Calculated properties

[PBE] ordered Ta₀.₅Nb₀.₅P [Pmm2], +2% [010] uniaxial strain (remark: doubtful): density of states within about 0.2 eV of the Fermi energy = 0.106 states/eV per atom
[r2SCAN] NbAlPbLaO₆ [F-43m], -4.5% (001) biaxial strain, out-of-plane dimension fixed: density of states within about 0.2 eV of the Fermi energy = 0.447 states/eV per atom, elastic strain energy = 77.95 meV/atom, direction-averaged in-plane stress σip (positive for tension) = -26.19 GPa
[WC] TiW₂ZrSi₄ [Pm], applied [010]–[001] shear of +4.5%: density of states within about 0.2 eV of the Fermi energy = 0.631 states/eV per atom
[PBEsol+D3] Cu₂NF [P-4m2], -1.6% biaxial strain parallel to (001): density of states within about 0.2 eV of the Fermi energy = 0.327 states/eV per atom, average vF = 3.471 10⁵ m/s
[MS2] Ca3Pb [Pm-3m] (remark: doubtful: the average over energy may be far from the value at the Fermi level itself, and can even change the other way): density of states within about 0.2 eV of the Fermi energy = 0.365 states/eV per atom, average vF = 1.532 10⁵ m/s
[PBE] ordered Sn₀.₅Si₂.₅C [Cm], +3% (001) biaxial strain, out-of-plane dimension fixed: density of states within about 0.2 eV of the Fermi energy = 0.078 states/eV per atom, elastic strain energy = 22.75 meV/atom, direction-averaged in-plane stress σip (positive for tension) = 6.965 GPa
[r2SCAN] rock-salt indium(II) telluride, -3.6% biaxial strain parallel to (001): density of states within about 0.2 eV of the Fermi energy = 0.324 states/eV per atom, elastic strain energy = 21.36 meV/atom, direction-averaged in-plane stress σip (positive for tension) = -3.859 GPa
[rev-vdW-DF2] AlB₃N₂Sb₂ [P3m1]: density of states within about 0.2 eV of the Fermi energy = 0.228 states/eV per atom
[SCAN] CoTi [Pm-3m] (remark: doubtful): density of states within about 0.2 eV of the Fermi energy = 1.386 states/eV per atom, average vF = 3.087 10⁵ m/s
[PBEsol] MoW₂Nb [Cmm2], -1% biaxial strain parallel to (010): density of states within about 0.2 eV of the Fermi energy = 0.411 states/eV per atom, average vF = 7.499 10⁵ m/s, elastic strain energy = 4.898 meV/atom, direction-averaged in-plane stress σip (positive for tension) = -4.792 GPa
[LDA] InCuAg₂ [P4/mmm]: density of states within about 0.2 eV of the Fermi energy = 0.279 states/eV per atom, average vF = 11.71 10⁵ m/s
[PBE] CoVO4 [Cmmm]: density of states within about 0.2 eV of the Fermi energy = 0.491 states/eV per atom
[rVV10] WNbSe₄ [P-6m2], -4.5% axial strain along [1-100] at fixed cross-section: density of states within about 0.2 eV of the Fermi energy = 0.502 states/eV per atom, elastic strain energy = 22.69 meV/atom, longitudinal stress in uniaxial tension (+) or compression (−) = -7.518 GPa
[PBEsol] WMo [Amm2]: density of states within about 0.2 eV of the Fermi energy = 0.541 states/eV per atom
[PBEsol] Fe3In [Pm-3m], on the lattice of Pt3In: density of states within about 0.2 eV of the Fermi energy = 0.851 states/eV per atom, average vF = 2.516 10⁵ m/s, DOS spin polarization near EF = -46.20 %, highest spin magnetic moment among all atomic sites = 2.566 μB
[r2SCAN+D3(BJ)-ATM] ThP [Pm-3m]: density of states within about 0.2 eV of the Fermi energy = 0.725 states/eV per atom, average vF = 5.230 10⁵ m/s
[revPBE] SnCdAgIr [P2₁], -0.8% biaxial strain parallel to (100): density of states within about 0.2 eV of the Fermi energy = 0.251 states/eV per atom
[PBE] MnRuCo2Pb2 [P-3m1], +0.75% uniaxial strain along [1-100]: density of states within about 0.2 eV of the Fermi energy = 0.588 states/eV per atom, DOS spin polarization near EF = 14.28 %, highest spin magnetic moment among all atomic sites = 3.482 μB, elastic strain energy = 0.326 meV/atom, longitudinal stress in uniaxial tension (+) or compression (−) = 0.896 GPa
[PBEsol] RhRu₅ [P-6m2]: density of states within about 0.2 eV of the Fermi energy = 0.877 states/eV per atom
[LDA] elemental silver (Ag) [Fm-3m], 4.5 GPa: density of states within about 0.2 eV of the Fermi energy = 0.257 states/eV per atom, average vF = 14.34 10⁵ m/s, orientationally averaged unscreened plasma frequency = 9.355 eV, direction-averaged resistivity scaling figure of merit (ρ0λ) = 8.161 10⁻¹⁶ Ω m²; vs experimental value: Ag (Fm-3m) at ambient pressure: plasma energy 9.2 eV (Drude plasma energy)
[LDA] AgNi₂Mn₃P₃ [Amm2], +0.8% biaxial strain parallel to (001): density of states within about 0.2 eV of the Fermi energy = 0.648 states/eV per atom, DOS spin polarization near EF = -38.39 %, highest spin magnetic moment among all atomic sites = 2.164 μB
[r2SCAN] PdCo [R-3m], 4.5 GPa: density of states within about 0.2 eV of the Fermi energy = 0.966 states/eV per atom, average vF = 3.971 10⁵ m/s, DOS spin polarization near EF = -74.31 %, highest spin magnetic moment among all atomic sites = 2.045 μB; vs experimental value: PdCo (phase not stated) at ambient pressure: ordered moment 2 μB (for Co, neutron diffraction)
[r2SCAN] FeRuBi₂O₆ [R3]: density of states within about 0.2 eV of the Fermi energy = 0.593 states/eV per atom, DOS spin polarization near EF = 8.61 %, highest spin magnetic moment among all atomic sites = 3.933 μB
[PBE] C15b Ni₅Zr: density of states within about 0.2 eV of the Fermi energy = 1.167 states/eV per atom, DOS spin polarization near EF = -23.44 %, highest spin magnetic moment among all atomic sites = 0.277 μB